TaCSi [Fdd2], P = 1.5 GPa
functional: AM05
density of states within about 0.2 eV of the Fermi energy: 0.433 states/eV per atom

MoSeTe [P$\bar{6}$m2]
functional: HSE06@PBE
calculated band-gap energy: 0.80 eV

TaVNb$_2$S$_8$, freestanding sheet, -2.4% equibiaxial in-plane strain
functional: GGA-PBE
work function: 5.36 eV

Ga$_4$P$_2$AsSb [I$\bar{4}$], ε$_{biax}$ = -0.8% in the (110) plane
functional: GFN1-xTB (tight binding)
mean atomic volume: 24.0 Å3/atom

GaIn2PAs2 [P3m1]
functional: HSEsol
calculated band-gap energy: 0.69 eV

tin(IV) sulfide [I$\bar{4}$2d]
functional: HSE
calculated band-gap energy: 2.64 eV
experiment: SnS2 (phase not stated): band gap = 2.18 eV (bulk)

SnGeC$_3$ [R3m]
functional: DFT-LDA
density of states within about 0.2 eV of the Fermi energy: 0.096 states/eV per atom

WMoS2Se2 [Cm], +1% biaxial strain in the (100) plane, other dimensions held
functional: PBE+D3(BJ)
mean nearest-neighbour distance: 2.452 Å
shortest center-to-vertex distance in the Mo coordination polyhedron: 2.411 Å
d$_{max}$ from Mo to its first coordination shell: 2.537 Å

Hf$_3$ZrS$_5$Se$_3$ [Cm], ε$_{biax}$ = +1% in the (100) plane
functional: rev-vdW-DF2
electron effective mass m*: 0.58 m0

NiMn3Te4 [C2/m]
functional: GGA-PBE
total magnetic moment per atom: 0.44 μB/atom

KS$_2$VO$_7$ [P1]
functional: r²SCAN
total magnetic moment per atom: 0.18 μB/atom

titania [P3$_1$21]
functional: r²SCAN
softest optical mode frequency at q = 0 (negative if unstable): 85.44 cm⁻¹

Sr$_2$CdFeO$_4$ [I4/mmm], ε$_{biax}$ = -2.4% in the (100) plane
functional: BLYP
total magnetic moment per atom: 0.35 μB/atom

Zr$_6$TiTe$_2$ [P$\bar{6}$2m]
functional: GGA-PBEsol
ρ: 7.390 g/cm^3
mean nearest-neighbour distance: 2.836 Å
unit-cell parameter a: 7.712 Å
c: 3.710 Å
mean Ti-site bond distance (CN = 6): 2.668 Å

TaNbCo$_4$ [R$\bar{3}$m], ferromagnetic order
functional: GGA-PBEsol
formation enthalpy: -0.23 eV/atom

CuPt-ordered InGaAs2 [R3m]
functional: DFT-LDA
mean atomic volume: 24.9 Å3/atom